DFT results

| Formula | Theory | Remark | Result |
|---|---|---|---|
| Langmuir–Hinshelwood step Si2H6* + Cl* → SiH3SiH2* + HCl* on the Ni-terminated (100) face of δ-Ni2Si (lattice parameters b < a < c) | harmonic transition-state theory on rev-vdW-DF2 | this method missed its lab check on barriers | log10 of the forward rate constant in s⁻¹ at 200 °C, per site at unit coverages 0.4; log10 of the forward rate constant in s⁻¹ at 300 °C, per site at unit coverages 2.6; log10 of the forward rate constant in s⁻¹ at 400 °C, per site at unit coverages 4.2 |
| Al–ligand bond scission in Al(CH3CH(CH2)CH3)Br* yielding AlBr* and CH3CH(CH2)CH3* on the Al/Sc-terminated (111) surface of Al3Sc | harmonic transition-state theory on optB88-vdW//rev-vdW-DF2 | the same calculation in rev-vdW-DF2 missed its lab check on barriers | log10(k_1/s⁻¹), forward step, T = 200 °C 0.1; log10(k_1/s⁻¹), forward step, T = 300 °C 2.3; log10(k_1/s⁻¹), forward step, T = 400 °C 3.8; log10 of the reverse rate coefficient in s⁻¹ per surface site at 300 °C, for unit coverages of the reacting species 6.5 |
| the reaction CH2C(O)CHCC(C)CC* + O* → CHC(O)CHCC(C)CC* + OH* on Ru(10-11) | harmonic transition-state theory on RPBE//rev-vdW-DF2 | - | log10 of the forward rate constant in s⁻¹ at 200 °C, per site at unit coverages 1.4; log10 of the forward rate constant in s⁻¹ at 300 °C, per site at unit coverages 3.4; log10 of the forward rate constant in s⁻¹ at 400 °C, per site at unit coverages 4.8; log10 of the reverse rate coefficient in s⁻¹ per surface site at 300 °C, for unit coverages of the reacting species 8.0 |
| the reaction Mo(C6H6)* → Mo(cyclo[CCHCHCHCHCH])* + H* on Mo/N-terminated β-Mo2N(001) | harmonic transition-state theory on optB88-vdW//rev-vdW-DF2 | the same calculation in rev-vdW-DF2 missed its lab check on barriers | log10(k_1/s⁻¹), forward step, T = 200 °C 4.7; log10(k_1/s⁻¹), forward step, T = 300 °C 6.0; log10(k_1/s⁻¹), forward step, T = 400 °C 6.9; log10 of the reverse rate coefficient in s⁻¹ per surface site at 300 °C, for unit coverages of the reacting species 7.0 |
| Mo(C2H5)F* → Mo(C2H5)* + F* on Mo(110) | harmonic transition-state theory on optB88-vdW//rev-vdW-DF2 | the same calculation in rev-vdW-DF2 missed its lab check on barriers | log10(k_1/s⁻¹), forward step, T = 200 °C 5.6; log10(k_1/s⁻¹), forward step, T = 300 °C 6.8; log10(k_1/s⁻¹), forward step, T = 400 °C 7.7; log10 of the reverse rate coefficient in s⁻¹ per surface site at 300 °C, for unit coverages of the reacting species 11.2 |
| COOH* dissociation to CO2* + H* on the TiN(100) surface exposing both N and Ti | harmonic transition-state theory on optB88-vdW//rev-vdW-DF2 | the same calculation in rev-vdW-DF2 missed its lab check on barriers | log10(k_1/s⁻¹), forward step, T = 200 °C 1.4; log10(k_1/s⁻¹), forward step, T = 300 °C 3.2; log10(k_1/s⁻¹), forward step, T = 400 °C 4.5; log10 of the reverse rate coefficient in s⁻¹ per surface site at 300 °C, for unit coverages of the reacting species 2.7 |
| the reaction CHCHC* → CCHC* + H* on Rh(211) | harmonic transition-state theory on rev-vdW-DF2 | this method missed its lab check on barriers | log10(k_1/s⁻¹), forward step, T = 200 °C 4.5; log10(k_1/s⁻¹), forward step, T = 300 °C 6.1; log10(k_1/s⁻¹), forward step, T = 400 °C 7.2; log10 of the reverse rate coefficient in s⁻¹ per surface site at 300 °C, for unit coverages of the reacting species 7.7 |
| dissociation of adsorbed cyclo[CH(SiI3)CHCHCHCH] into adsorbed Cp and SiI3 on the Si-terminated C49-TiSi2(021) surface (lattice parameters a < c < b) | harmonic transition-state theory on optB88-vdW//rev-vdW-DF2 | the same calculation in rev-vdW-DF2 missed its lab check on barriers | log10(k_1/s⁻¹), forward step, T = 200 °C 3.7; log10(k_1/s⁻¹), forward step, T = 300 °C 5.6; log10(k_1/s⁻¹), forward step, T = 400 °C 6.9; log10 of the probability of reaction per surface impingement from the gas at 300 °C -2.3 |